r2SCAN+SOC predicts that AlTh2(101) surface [I4/mcm, No. 140] (13.5 Å slab) (remark: doubtful: it includes the strain energy of another functional's geometry) has a surface formation energy of 1.33 J/m².

PBEsol gives the (100) surface of ZrHfSe4 [I-4m2] (7.9 Å film) a surface formation energy of 0.39 J/m².

r²SCAN predicts that ε-Sn2Au(100) surface (10.6 Å slab) (remark: doubtful: it includes the strain energy of another functional's geometry) has a surface formation energy of 0.62 J/m².

PET-OMat-S (machine-learned potential) predicts that Al3Pt2(10-10) surface [P-3m1, No. 164] (7.3 Å slab) has a surface formation energy of 1.77 J/m².

PET-OMat-S (machine-learned potential) predicts that GaAgNBr(11-20) surface [R3m, No. 160] (6.6 Å slab) has a surface formation energy of 0.30 J/m².

r²SCAN gives In2S3(11-20) surface [R-3, No. 148] (12.9 Å slab) (remark: doubtful: it includes the strain energy of another functional's geometry) a surface formation energy of 0.41 J/m².

r²SCAN gives the (100) surface of AgCuAl [Imm2] (6.0 Å film) a surface formation energy of 1.40 J/m².

PBEsol gives Si5C(11-20) surface [P3m1, No. 156] (3.6 Å slab) (remark: doubtful: it includes the strain energy of another functional's geometry) a surface formation energy of 0.87 J/m².

PBEsol gives PtCoSi4(11-20) surface [R-3m, No. 166] (7.8 Å slab) (remark: doubtful: it includes the strain energy of another functional's geometry) a surface formation energy of 1.65 J/m².

PET-MAD-S 1.6+D3(BJ) (machine-learned potential) gives the (110) surface of gallite (GaCuS2) (7.6 Å slab) a surface formation energy of 0.73 J/m².

MACE-MPA-0 (machine-learned potential) gives rutile-type SiO2(001) surface (6.7 Å slab) a surface formation energy of 2.70 J/m². When SiO2 (amorphous) is measured, the mean surface energy is 0.26 J/m² (296 K, total surface energy, anhydrous, heat of solution).

PET-OMat-S (machine-learned potential) predicts that TiNb2C3(010) surface [Immm, No. 71] (8.9 Å slab) has a surface formation energy of 1.26 J/m².

PBE predicts that the (100) surface of CdZn2S3 [I-4m2] (5.9 Å film) has a surface formation energy of 0.42 J/m².

PET-OMAD-S (machine-learned potential) gives elpasolite-type InAgCs2F6(110) surface (9.6 Å slab) a surface formation energy of 0.29 J/m².

PBEsol gives IrTiSi2(100) surface [P2_1/m, No. 11] (9.2 Å slab) a surface formation energy of 1.23 J/m².

PET-OMat-S (machine-learned potential) predicts that InSc5N6(010) surface [C2/m, No. 12] (9.7 Å slab) has a surface formation energy of 2.53 J/m².